Compound  Symmetry  Theory  Density of states at the Fermi level [per eV per atom]
UW4C4  #83  r²SCAN  0.47
RhPd3Zn4  #47  r²SCAN  0.17
La2RuIr3Ga4  #115  r²SCAN  0.53
La2CP  #1  r²SCAN  0.36
Pd4Bi  Imma  r²SCAN  0.82
V4AuZnC2  #187  r²SCAN  0.45
Cu5AgAu2  Pbam  r²SCAN  0.27
NdIrIn2  #63  r²SCAN  0.61
BaRhGa2  #59  r²SCAN  0.63
CaPd8Al4  #139  r²SCAN  0.30
Y4Rh2Pd  #166  r²SCAN  0.46
ErPtAs  #194  r²SCAN  0.21
SrIrCu2  R3m  r²SCAN  0.43
Sc3RhC4  #71  r²SCAN  0.31
La2Pd4As3P  P-4m2  r²SCAN  0.30
SrAu4Zn6  #187  r²SCAN  0.40